First-principles data

rev-vdW-DF2 run on CCO adsorbed on CHC-precovered Rh(111) with 3.0 CHC per nm², surface cell area 1.01 nm² (remark: this method missed its lab check on clean surfaces) finished: energy of formation from CH₄(g), H₂O(g) and H₂(g) = 2.97 eV, ΔΔE_ads vs. clean surface (positive = weaker binding) = 0.17 eV
G0W0@ωB97X-D3(BJ)//ωB97X-D3(BJ) run on gaseous Mg(iPr-amd), name: (N,N'-diisopropylacetamidinato)magnesium (remark: not checked against measurements) finished: binding energy of the occupied level numbered 13 from the HOMO, degenerate sets counted once = 14.3 eV, binding energy of the occupied level numbered 14 from the HOMO, degenerate sets counted once = 14.6 eV, binding energy of the occupied level numbered 15 from the HOMO, degenerate sets counted once = 15.2 eV, binding energy of the occupied level numbered 16 from the HOMO, degenerate sets counted once = 16.0 eV, binding energy of the occupied level numbered 17 from the HOMO, degenerate sets counted once = 16.7 eV, binding energy of the occupied level numbered 18 from the HOMO, degenerate sets counted once = 17.3 eV
rev-vdW-DF2 run on reaction SiH3N(CH3)2* → N(CH3)2* + SiH3* on Si-terminated MnP-type RhSi(011) (axes b < a < c) precovered with 3.8 N(CH3)2 per nm², surface cell area 1.58 nm² (remark: this method missed its lab check on clean surfaces' barriers; an adsorbed state may be short-lived; it may split as it lands; the layer rearranges into a higher form than its reference, and a lower one may exist; only an estimate, as no saddle converged) finished: activation energy from the adsorbed reactant = 0.27 eV
ωB97X-D3(BJ) run on gas-phase ligand exchange Ti(N(CH3)2)2Cl2 + AlH3 → TiH(N(CH3)2)2Cl + AlH2Cl finished: entropy change of the reaction at 298 K and 1 bar = 15.8 J/(mol K), zero-point energy correction to the reaction enthalpy = 2.4 kJ mol⁻¹
r²SCAN+rVV10 run on a-InGaZnO₄ with 6.9 surface OH sites per nm², loss peak (mostly the Si-H stretch of SiH2 bonded to N and O) in the infrared difference spectrum (after less before, reacting groups only, field normal to the surface, 20 cm-1 line width) of the step O-H* + O-SiH2(NEt2)* → (O)2SiH2* + HNEt2 (earlier: SiH2(NEt2)2 binds at O-H and loses NEt2 as HNEt2), cell area 1.2 nm² (remark: such values missed their lab check in r2SCAN+rVV10; one small patch, and a learned potential made the glass; the product may have lower forms) finished: harmonic frequency ω = 2128 cm⁻¹
r²SCAN+rVV10 run on amorphous-phase SrTiO₃, reaction Ti-O + HCl → Ti-Cl + H-O of one molecule with one Ti-O bond, at one 1.78 Å bond picked for a low product, with the attacked Ti bonded to 4 O, and the leaving O to 1 Ti and 3 Sr at angles of 91°, 107° and 148° to the bond (remark: this method missed its lab check on reaction energies; a learned potential made the glass; other bonds change too; the search is unsure in glasses with a metal; the molecule falls apart with no barrier; the attacked bond doesn't fully break; includes a lasting rearrangement of the glass) finished: ΔG of reaction at 25 °C, 1 bar per gas = -0.97 eV, ΔG of reaction at 400 °C, 1 bar per gas = -0.39 eV, ΔG of reaction at 900 °C, 1 bar per gas = 0.35 eV
LAK on r²SCAN geometries run on In-Zn-O in the amorphous phase (In:Zn at. ratio 1:1), In atom (with a share of the trapped electrons; neighbours O at 2.10, 2.17, 2.24, 2.37 and 2.49 Å; nearest metal In at 3.07 Å; 1.82 Å from the defect) at an O vacancy with one H 2.2 Å away (charge -1; as H on metal; the missing O was bonded to 2 In and 1 Zn; the metals nearest to the vacant site are In at 1.6 Å, In at 1.8 Å, Zn at 2.3 Å, In at 3.2 Å and In at 3.3 Å) (remark: such values missed their lab check, which had only other elements; a learned potential made the glass; the structure isn't a minimum in HSE06; it may ionize in a larger cell; metals trap two of the electrons, and in HSE06 such forms are almost never as stable as charge +1) finished: ¹¹⁵In quadrupolar coupling constant C_Q = -230 MHz, asymmetry ηQ of the quadrupole coupling tensor = 0.85
r2SCAN run on MoN in Pnma, Ir migration by the vacancy mechanism, on Mo's site, paired with a vacancy of Mo, axes b < c < a, rich limits set by the pure elements or spontaneous vacancies, ignoring other compounds (remark: this method missed its lab check; the perfect host can distort, which makes this less sure; diffusion in real samples may be far faster) finished: diffusion activation energy at the equilibrium vacancy concentration under Mo-rich conditions = 3.16 eV, diffusion activation energy at the equilibrium vacancy concentration under N-rich conditions = 2.13 eV
HSE06 on r²SCAN geometries run on InN:C (P6₃mc) with [C] = 8.9×10²⁰ cm⁻³ (2.78% of In sites), neutral dopants repeated periodically, r2SCAN lattice constants of the undoped host, site symmetry m (Cs), SOC neglected (remark: not checked against measurements) finished: doping-induced valence band edge shift (aligned at the host cores) = -0.043 eV, Bloch character retained by the valence band edge = 73 %, fraction of the valence band edge state on carbon = 0.1 %, CBM energy of the doped crystal relative to the pristine CBM, after alignment at the host cores = -0.103 eV, fraction of spectral weight preserved at the conduction band edge = 80 %, C share of the CB edge = 0.4 %
ωB97M-V//r²SCAN+rVV10 run on 3C-SiC(001)-2×1 with H on all other surface sites, reaction CH3* + H* → CH2* + H2(g) (elimination from an adsorbed fragment; the group's H leaves with the other site's H) at the two atoms of one dimer (Si-CH3 and Si-H), 1.52 nm² surface cell (remark: not checked against measurements) finished: reaction energy to the adsorbed products, before desorption = 3.73 eV
B3LYP-D4/C-PCM run on second TS of hydrolytic Si–O bond scission by H2O in aqueous SiF₃-OSiH₃ (a molecular model of SiO₂), no further explicit waters, etchant at 1 mol/L, associative path; at this point: H transfer finished: length of the Si–O bond to the leaving group = 1.812 Å, absolute value of the imaginary frequency = 1425 cm⁻¹
LDA run on Zn₀.₆₇Mg₀.₃₃O (wurtzite), Ti content 4.17% of cation sites, compensating cation vacancies 4.17% of cation sites, stress-free, Zn₂₈Mg₁₆Ti₂O₄₈ SQS supercell, one configuration (remark: not checked against measurements) finished: piezoelectric coupling coefficient kt^2 = 20.4 %
r²SCAN ΔSCF on HSE06 geometries run on 4H-SiC with a nitrided SiO₂ dielectric on its polar faces, C atom (bonded to 1 H at 1.11 Å and 3 Si at 1.88 to 1.91 Å; bonded to the added H; 0.6 Å into the 4H-SiC from the interface at the Si face (0001) of 4H-SiC) at Al on Si's site with added H (charge 0; 1.5 Å into the 4H-SiC from the interface at the Si face (0001) of 4H-SiC) in a stack (remark: atoms' shifts narrowly missed their lab check; one small model of the interface) finished: ΔBE (C 1s, same atom, with defect minus without) = 0.31 eV
binary-encounter-Bethe (BEB) theory on G0W0 levels//ωB97X-D3(BJ) run on gaseous SiMe3(CH2Ph), name: (benzyl)trimethylsilane (remark: not checked against measurements) finished: total electron-impact ionization cross section at 70 eV = 30.5 Å², total electron-impact ionization cross section at 100 eV = 29.2 Å², total electron-impact ionization cross section at 200 eV = 22.7 Å², total electron-impact ionization cross section at 500 eV = 13.1 Å², total electron-impact ionization cross section at 1000 eV = 7.87 Å²
r2SCAN run on Zr solute at the Σ13 (510)/[001] symmetrical tilt grain boundary of fcc Cu, site of lowest segregation energy, one solute atom per 0.98 nm² finished: nearest Cu neighbour distance from the Zr solute = 2.73 Å, q_Bader of the Zr solute = 1.66 e, Voronoi volume VV of solute Zr = 15.8 Å3
binary-encounter-Bethe (BEB) theory on Hartree-Fock orbitals with an ωB97M-V threshold run on gaseous SnCl2(OH), name: dichloro(hydroxo)tin (remark: this method missed its lab check) finished: maximum total electron-impact ionization cross section = 11.0 Å²